Calculated properties

| formula | symmetry | case | theory | Bader charge of the Bi atom in charge state +2 [e] | Bader charge of the Bi atom in charge state +1 [e] | Bader charge of the Bi atom in charge state 0 [e] |
|---|---|---|---|---|---|---|
| luzonite Ga3AlAs4 | P-43m | Bi on Ga's site, an ordered alloy | DFT-r2SCAN | 0.62 | 0.66 | 0.70 |